Simulation summary

Compound	Symmetry	Case	Functional	Result	observed
PtAgCuAl5	P3m1	-	OFR2	density of states within about 0.2 eV of the Fermi energy 0.253 states/eV per atom	-
Zr2CrAg	P4/mmm	biaxial ε∥ = +2%, (001) plane	r²SCAN	average volume per atom 19 A^3/atom	-
cotunnite HfO2	Pnma	+2% uniaxial strain along [010], other dimensions held	GGA-PBEsol	strong-absorption onset (α = 10 μm⁻¹) 5.030 eV; reflectance at 589 nm 18.08 %; refractive index at 589 nm 2.480; extinction coefficient at 589 nm 0.000; refractive index at 193 nm 3.208; extinction coefficient at 193 nm 1.046	unstrained HfO2 (phase not stated): refractive index = 1.95 (infrared)
HfPdFeGa	I-4m2	shear strain of +3.6% between the [001] and [110] directions	r²SCAN	magnetic moment 0.0 Bohr magnetons per atom	-
TiPd2O6	P-31m	on the lattice of ZrPd2O6	MACE-MPA-0+D3(BJ) (machine-learned potential)	GH 73.87 GPa; modulus of elasticity (Hill average) 187.3 GPa; second-order elastic constant C11 255.3 GPa; second-order elastic constant C12 88.57 GPa; second-order elastic constant C13 89.08 GPa; second-order elastic constant C33 182.0 GPa	-
PuPt2	Fd-3m	-	HSE	magnetic moment 1.7 Bohr magnetons per atom	-
TiSOCl6	P-1	at 2 GPa	r2SCAN+D3(BJ)	effective mass of electrons 2.22 m0	-
WPt5	P-62m	-	r²SCAN	volumetric mass density 20.96 g/cm³; mean NN distance 2.759 Å; a 4.822 Å; unit-cell edge length c 4.562 Å; average distance from the W site to its 12 nearest neighbors 2.779 Å	-